Simulation summary

With r2SCAN meta-GGA, we obtain for CaPdGaGe2 (I-4m2) a resistivity–mean free path product along the worst axis of 22.6 ×10⁻¹⁶ Ω m².
With r2SCAN meta-GGA, we obtain for Y2AuSi (Amm2) a resistivity–mean free path product along the worst axis of 54.9 ×10⁻¹⁶ Ω m².